Calculated properties

## Cs6ICl5 in C2/m
r²SCAN+rVV10 shifted to the HSE06 gap results
energy at which direct absorption first reaches 1 per micrometre: 5.51 eV
theoretical energy difference ΔE (absorption onset minus band gap): 0.09 eV
energy at which direct absorption first reaches 10 per micrometre: 6.22 eV
direct-transition absorption coefficient α(589 nm): 0.00 per μm
ideal solar conversion efficiency of a 0.5 micron thick PV cell without phonon-assisted absorption: 0.0 %